PBEsol (partly with r2SCAN force constants) + T-matrix and Boltzmann transport run on 3C-SiC [F-43m], Sc on Si's site, charge -1, no free-carrier scattering, 1e20 defects/cm³ (remark: the same calculation in r2SCAN missed its lab check on dopants that give free carriers; the defect's scattering is probably a little low; may not be converged in the phonon mesh; from a small supercell, whose images affect the defect strongly) finished: phonon thermal conductivity at 300 K with defect-induced force-constant changes but no mass difference = 268 W/(m K)